DFT results

## Ga3AlBP5 in No. 160, -0.75% [11-20] uniaxial strain
r2SCAN results
remark: without LO-TO splitting
highest phonon wavenumber at q = 0 (without LO–TO splitting): 709 cm^-1

## NaRuF6 in No. 148, -0.5% (0001) biaxial strain
PBEsol results
remark: doubtful: it relaxed to a cell whose proportions differ from the given one's by over 8%; without LO-TO splitting
highest phonon wavenumber at q = 0 (without LO–TO splitting): 652 cm^-1

## Gd3ScO in No. 221, P = 3 GPa
PBEsol results
remark: not the ground state; without LO-TO splitting
highest phonon wavenumber at q = 0 (without LO–TO splitting): 355 cm^-1

## NbPt2 in No. 139
HSE06 results
remark: without LO-TO splitting
highest phonon wavenumber at q = 0 (without LO–TO splitting): 177 cm^-1